Simulation summary

compound & space group & system & theory & remark & result \\
\hline
amorphous In-Ga-Zn oxide (In:Ga:Zn = 2:1:1) & - & In atom (bonded to 5 O; 3.00 Å from the defect) at an O vacancy holding one H (charge -1; as H on metal; the missing O was bonded to 1 In and 2 Ga; nearest metals Ga at 1.9 Å, Ga at 2.0 Å, In at 2.3 Å, In at 3.0 Å and Zn at 3.5 Å) & DFT-r2SCAN & such values missed their lab check, which had only other elements; a learned potential made the glass; it may ionize in a larger cell; metals trap two of the electrons, and in HSE06 such forms are almost never as stable as charge +1 & ¹¹⁵In nuclear quadrupole coupling constant (C_Q) 159 MHz; EFG tensor asymmetry 0.61 \\
amorphous indium gallium zinc oxide with an atomic ratio of In:Ga:Zn = 2:1:3 & - & O atom (bonded to 1 In and 4 Zn; 2.83 Å from the defect) at interstitial H (charge -1; as H on metal; nearest metals Zn at 1.7 Å, Zn at 1.9 Å, Zn at 2.5 Å, Zn at 2.8 Å and Zn at 3.1 Å) & LAK on r2SCAN geometries & such values missed their lab check; a learned potential made the glass; usually not the lowest form at this charge; includes a lasting rearrangement of the glass & NQCC C_Q for ¹⁷O 1.67 MHz \\
amorphous In-Zn-O with In:Zn = 1:3 & - & In atom (bonded to 6 O; 3.99 Å from the defect) at an O vacancy holding one H (charge -1; as H on metal; the missing O was bonded to 3 In and 1 Zn; nearest metals In at 1.6 Å, In at 2.0 Å, Zn at 2.3 Å, In at 2.7 Å and In at 3.6 Å) & DFT-r2SCAN & such values missed their lab check, which had only other elements; a learned potential made the glass; it may ionize in a larger cell; metals trap two of the electrons, and in HSE06 such forms are almost never as stable as charge +1 & ¹¹⁵In nuclear quadrupole coupling constant (C_Q) -195 MHz; EFG tensor asymmetry 0.62 \\
dissociation of adsorbed Si$_{2}$H$_{6}$ into 2 SiH$_{3}$* on Ni/Si-terminated NiSi(111) precovered with 1.7 CH$_{2}$CHCH$_{2}$ nm⁻² & - & supercell area of 1.16 nm² & RPBE//rev-vdW-DF2 & the saddle has no imaginary mode on a rigid slab; the surface itself rearranges; an earlier saddle may be higher; it binds differently on the clean surface & ΔE$_{TS}$ relative to the clean surface (gas-phase reference for both) -0.34 eV \\
reaction intermediate of ScCl$_{3}$ + In(CH$_{3}$)$_{3}$ → Sc(CH$_{3}$)Cl$_{2}$ + In(CH$_{3}$)$_{2}$Cl (ligand exchange, gas phase) & - & singlet state, old and new bonds both present & ωB97M-V//ωB97X-D3(BJ) & not checked against measurements & ΔH_298 with respect to the isolated reactants -128.9 kJ/mol \\
CH$_{3}$OH/Ru(10$\bar{1}$5) precovered with p-cymene at a density of 0.6 nm⁻² & - & 1.69 nm² cell, cymene: p-cymene & rev-vdW-DF2 & the search may have missed a lower arrangement of the layer & shortest interfacial O–Ru bond, adsorbate O to surface Ru 2.25 Å; C–H bond distance in the adsorbate 1.10 Å; C–O bond distance in the adsorbate 1.45 Å; O–H bond distance in the adsorbate 1.00 Å \\
iridium monosilicide (IrSi) & #62 & helium interstitial migration, helium kicking out lattice Si, top saddle of the [010] diffusion path, He next to 4 Si and 6 Ir, host Si pushed off their sites & DFT-r2SCAN & - & vibrational quantum of He for the lower of two modes orthogonal to the reaction coordinate (rigid host) 72 meV; upper local-mode energy ħω_⊥ of helium transverse to the path (frozen host) 89 meV \\
amorphous Ga-Zn-O with Ga:Zn = 1:1 & - & O atom (bonded to 2 Ga and 1 Zn; 3.42 Å from the defect) at interstitial H (charge -1; as H on metal; nearest metals Ga at 1.5 Å, Zn at 2.8 Å, Zn at 2.9 Å, Ga at 3.1 Å and Ga at 3.2 Å) & DFT-r2SCAN & not checked against measurements; a learned potential made the glass; usually not the lowest form at this charge; without the cell's charged background, about 0.2 eV higher per unit of positive charge; with the core hole its sign may differ & initial-state O 1s core-level binding energy shift relative to the O average in the defect-free film -0.03 eV; O 1s binding energy shift in the initial-state approximation, relative to the same atom without the defect 0.00 eV \\
vitreous Al$_{2}$SiO$_{5}$ & - & reaction Si-O + HCl → Si-Cl + H-O of one molecule with one Si-O bond, attack at the Si of one SiO4 unit, 1.61 Å bond taken as typical, leaving O shared by 2 Si with a bridging angle of 144° & r2SCAN on r2SCAN+rVV10 geometries & barely checked against measurements; a learned potential made the glass; other bonds change too; probably about 0.2 eV too low, to judge by coupled cluster on molecules; the search is unsure in glasses with a metal; includes a lasting rearrangement of the glass & energy of the transition state with respect to the separated reactants (free molecule and glass) 2.74 eV \\
bare Ta(110) & - & Cl atom (in BCl; bonded to B) of reacted BCl3 (split into BCl (on Ta) and 2 × Cl (on Ta)), coverage 0.81 per nm² & r2SCAN ΔSCF on r2SCAN+rVV10 geometries & not checked against measurements; other products may be lower & ΔBE(Cl 2p3/2) vs. Cl bonded to B in BCl$_{3}$(g) (adsorbate-free surface work function Φ added) -3.50 eV; Cl 2p3/2 BE shift, initial-state part (adsorbate-free surface WF added, reference: Cl bonded to B in gas-phase BCl$_{3}$) -0.50 eV; Cl 2p3/2 BE shift due to final-state effects, referenced to Cl bound to B in BCl$_{3}$ vapor (WF of the adsorbate-free surface added to the BE) -3.00 eV \\
(101)-oriented alpha-cristobalite SiO$_{2}$ with 4.9 Q3 Si-OH surface sites per nm² & - & gain peak (mostly the O-H stretch of hydrogen-bonded OH bonded to Si; the lower in wavenumber of 2 such) in the infrared difference spectrum (after less before, reacting groups only, field normal to the surface, 20 cm-1 line width) of the step O-HfCl3* + HCOOH → O-HfCl2(O2CH)* + HCl (earlier: HfCl4 binds at O-H and loses Cl as HCl), 1.6 nm² surface cell & r2SCAN+rVV10 & not checked against measurements; the product may have lower forms & IR intensity gain per cell, expressed as a single line of equal peak height 140 km/mol \\
oxidation of the Si–Ge linkage in the SiGe model compound SiF$_{3}$–Ge(GeH$_{3}$)$_{3}$ with AcOOH in H2O & - & explicit solvation by 3 extra waters, 1 molar etchant, oxidation in more than one elementary step & B3LYP-D4/C-PCM & this method missed its lab check; ωB97M-V's barriers for Ge and SiGe are far above those from measured etch rates & free energy rise between the two structures that determine the ωB97M-V barrier (25 °C) 60.1 kJ/mol \\
amorphous indium gallium zinc oxide with an atomic ratio of In:Ga:Zn = 1:1:2 & - & Ga atom (neighbours O at 1.81, 1.82 and 1.86 Å; nearest metal Ga at 2.85 Å; 1.35 Å from the defect) at an O vacancy with one H 3.4 Å away (charge 0; as H on metal; the missing O was bonded to 2 Ga and 1 Zn; the metals nearest to the vacant site are Ga at 1.3 Å, Ga at 2.0 Å, Zn at 2.6 Å, Zn at 3.1 Å and Zn at 3.4 Å) & DFT-r2SCAN & a learned potential made the glass; this form is never the stable one in HSE06 & atomic s spin population ρ$_{s}$ in the PAW sphere 0.020 electrons; p-projected spin density integrated over the atomic PAW sphere 0.054 electrons; d spin density integrated over the atom's PAW sphere 0.017 electrons \\
one Br atom on free-standing monolayer h-BN with a single B vacancy whose 3 rim atoms are replaced by O & - & - & rev-vdW-DF2 on r2SCAN+rVV10 geometries & barely checked against measurements & E$_{ads}$ at the preferred site (vs. isolated atom, > 0 if bound) 0.58 eV; E$_{ads}$(½ Br$_{2}$) at the deepest site 0.66 eV; energy relative to an adatom on the pristine sheet, at its deepest site 0.01 eV \\
reaction Pt(CH3)2(CO)2* → Pt(CH3)2(CO)* + CO* on Si-terminated PtSi(011) (axes b < a < c) precovered with 17.7 Pt per nm² & - & supercell area of 1.58 nm² & harmonic transition-state theory on RPBE//rev-vdW-DF2 & an adsorbed state may be short-lived; it may split as it lands; may be too fast, as any rise to the separated fragments isn't counted & log10 of the forward rate coefficient in s⁻¹ at 200 °C 11.7; log10 of the forward rate coefficient in s⁻¹ at 300 °C 11.9; log10 of the forward rate coefficient in s⁻¹ at 400 °C 12.0 \\
bare C54-TiSi2(001) & - & surface Ti atom (bonded to H and 8 Si, and to Si of the adsorbate; 0.1 Å below the adsorbate-free surface's top heavy atom) beside intact adsorbed SiH2(NHtBu)2, coverage 0.64 per nm² & r2SCAN ΔSCF on r2SCAN+rVV10 geometries & its lab check passed, but had no case like this; the thin slab distorts; the surface is metastable, as it has a lower form; its calibration, in a metal, may not carry over; at best metastable, as a reacted form is lower & binding energy of the Ti 2p3/2 photoemission line (zero at the Fermi level, calibrated using one measured line) 453.76 eV \\